DFT results

Within r²SCAN+rVV10, w-GaN ((0001) layer biaxially strained by 0%) (remark: not checked against measurements) is found to have a unit-cell edge length a of 3.177 angstrom and a lattice constant c of 5.174 angstrom.
C54 TiSi2(001) roughened by 0.5 monolayer of its own atoms on random lattice sites (mean of 2 samples, 157 Å² surface cell, with a the shortest axis and c the longest) was studied in LAK + Boltzmann transport (remark: the same calculation in r2SCAN missed its lab check on pure metals; the bare face reconstructs in this cell), where its fraction of drift momentum lost in surface scattering, 1 - p (0 if specular) equals 0.777, its Δρ·d per surface, thick-film limit, averaged over current directions equals 12.72 μΩ cm nm, its resistivity size-effect coefficient per surface, Δρ × t, thick-film limit, transport along [100] equals 14.63 μΩ cm nm and its resistivity size-effect coefficient per surface, Δρ × t, thick-film limit, transport along [010] equals 10.77 μΩ cm nm.
Within B2GP-PLYP-D3(BJ)//ωB97X-D3(BJ), the gas-phase dissociative electron attachment e⁻ + BEt3 → BEt2 + C2H5⁻ (remark: not checked against measurements) is found to have a thermodynamic threshold energy at 0 K of 4.49 eV.
one N atom replacing one O atom in amorphous In-Zn oxide (In:Zn atomic ratio 5:1) was studied in DFT-r2SCAN (remark: a learned potential made the glass; not checked against measurements, and a related check on crystals missed; a single hole may be bound too weakly), where its standard deviation over sites of the effective correlation energy U equals 0.43 eV.
Al(CH3) adsorbed on the Al/Ni-terminated (110) surface of NiAl precovered with Al at 12.8 nm⁻² (slab cell with a surface area of 0.94 nm²) was studied in RPBE//rev-vdW-DF2 (remark: the same calculation in rev-vdW-DF2 missed its lab check on clean surfaces), where its E_f [reference phases: Al(s), CH4(g), H2(g)] equals 0.18 eV and its adsorption energy difference from the bare surface (positive if weaker) equals 0.22 eV.
Within DFT-HSE06, Pd on Al's site in zinc-blende AlAs in F-43m is found to have a nearest-neighbour distance dNN of Pd (neighbour: As), charge -2 of 2.44 angstrom and a displacement of Pd from the lattice site in charge state -2 of 0.05 angstrom.
Within CCSD(T)//ωB97X-D3(BJ), the gas-phase ligand-exchange reaction SiCl4 + AlH(CH3)2 → SiHCl3 + Al(CH3)2Cl (remark: not checked against measurements) is found to have a H(TS) − ΣH(isolated starting reactants) at 298 K for step 1 of 2 on the singlet path of 3.7 kJ mol⁻¹.
An O atom (bonded to 3 In and 1 Zn; 3.02 Å from the defect) at interstitial H (charge -1; as H on metal; nearest metals In at 1.9 Å, In at 2.0 Å, Ga at 2.7 Å, Ga at 2.8 Å and Zn at 3.0 Å) in amorphous InGaZnO4 quenched at 3 K/ps was studied in DFT-r2SCAN (remark: not checked against measurements; a learned potential made the glass; usually not the lowest form at this charge; without the cell's charged background, about 0.2 eV higher per unit of positive charge; with the core hole its sign may differ), where its initial-state chemical shift of the O 1s binding energy from its mean in the defect-free film equals 0.05 eV and its defect-induced initial-state shift in the O 1s binding energy of the same atom equals -0.23 eV.
Within HSE06+D3(BJ)//r²SCAN+rVV10, the Rh_n cluster (n = 4) on silylated α-cristobalite SiO2(101) (OSiMe3 coverage 2.4 nm⁻², OH coverage 2.4 nm⁻²) (unreacted with the surface) (remark: the same calculation in r2SCAN+rVV10 missed its lab check; may include a change of the surface itself; an atom lies within the surface; rests on an intact structure that is metastable against reacting with the surface; the flat form isn't level) is found to have an energy of the heaped or upright form less the flat-lying form of -0.91 eV.
Within scalar-relativistic Hartree-Fock, a pair of neutral Ag and Pt atoms in vacuum (state: lowest found, energy reference: free atoms) (remark: not checked against measurements) is found to have a V(r = 0.9 Å) of 449.8 eV and a V(r = 1 Å) of 281.1 eV.
the gas-phase dissociative ionization e⁻ + PtMe2(cod) → PtMe2 + cod⁺ + 2 e⁻ (cod: 1,5-cyclooctadiene) was studied in ωB97M-V//ωB97X-D3(BJ) (remark: not checked against measurements), where its thermodynamic threshold energy at 0 K equals 11.08 eV.
Within ωB97M-V//ωB97X-D3(BJ), gaseous MoF3Cl3 (name: trichlorotrifluoromolybdenum) is found to have a molybdenum 4d content of the orbital containing the added electron in the relaxed negative ion of 58 %, a chlorine 3p content of the orbital containing the added electron in the relaxed negative ion of 30 %, a fluorine 2p content of the orbital containing the added electron in the relaxed negative ion of 8 %, an added-electron orbital character not attributable to occupied free-atom shells (geometry-optimized anion) of 4 % and an rms radius of the anion orbital holding the extra electron after geometry relaxation of 1.7 angstrom.